Simulation summary

[r²SCAN+rVV10//rev-vdW-DF2] NH2 adsorbed on the MeCp-precovered Rh(111) surface (1.9 MeCp/nm²), cell cross-section 1.57 nm^2 (remark: the same calculation in rev-vdW-DF2 missed its lab check on clean surfaces; the slab's lower magnetic state isn't used): formation energy relative to NH3(g) and H2(g) = -0.37 eV
[optB88-vdW//rev-vdW-DF2] SiH adsorbed on a silicon-terminated Mo3Si(110) slab precovered with 4.4 chlorine atoms per nm², cell cross-section 1.35 nm^2 (remark: the same calculation in rev-vdW-DF2 missed its lab check on clean surfaces): formation energy relative to SiH4(g) and H2(g) = -0.73 eV